First-principles data

T2-MgAl₂C₂, at T = 600 K
functional: r2SCAN meta-GGA
lattice thermal conductivity (kL): 9.4 W/m·K
κ_lat without phonon-isotope scattering: 9.5 W/m·K
lattice thermal conductivity at a grain size of 100 nm: 7.5 W/m·K
phonon thermal diffusivity Dph: 2.9 mm²/s
constant-volume volumetric heat capacity ρc_v: 3.28 MJ/(m³ K)
heat-capacity-weighted relative anharmonic linewidth (% of phonon frequency): 3.2